First-principles data

compound	symmetry	theory	result
orthorhombic RuB$_{2}$	-	r²SCAN	interband ε2 (0.5 eV) 7.4; interband ε2 (0.75 eV) 13; interband ε2 (1 eV) 18; interband ε2 (1.25 eV) 19; interband ε2 (1.5 eV) 23; interband ε2 (2 eV) 18
LaP2Ti	R-3m, no. 166	r²SCAN	interband ε2 (0.5 eV) 22; interband ε2 (0.75 eV) 13; interband ε2 (1 eV) 13; interband ε2 (1.25 eV) 11; interband ε2 (1.5 eV) 11; interband ε2 (2 eV) 13
Sc$_{6}$As$_{3}$SeS$_{2}$	#12	r²SCAN	interband ε2 (3 eV) 7.8; interband ε2 (5 eV) 8.1
BiAs$_{3}$	#166	r2SCAN+rVV10	interband ε2 (3 eV) 20; interband ε2 (5 eV) 8.7